Compound  System  Functional  Remark  Hf 4f7/2 CLS relative to the substrate component [eV]
pristine monoclinic HfO2(001)  surface Hf atom (bonded to 5 O, and to 2 O of the adsorbate; 1.1 Å below the adsorbate-free surface's top heavy atom) beside reacted acetic acid (split into C2H3O (on Hf and O) and OH (on Hf)), surface coverage 0.95 nm⁻²  HSE06 ΔSCF on r2SCAN+rVV10 geometries  its lab check passed, but had no case like this; the surface is metastable, as it has a lower form; other products may be lower; less sure for a transition metal in a compound  0.14